DFT results

Task: estimate the DFT (PBEsol) result for HfTaCN (space group R-3m).
Answer: ΔEf -1.20 eV per atom

Q: What does WC give for Ti4FeRu3Al8 (space group P-43m) (remark: doubtful: it includes the strain energy of another functional's geometry)?
A: The ΔEf is -0.51 eV per atom.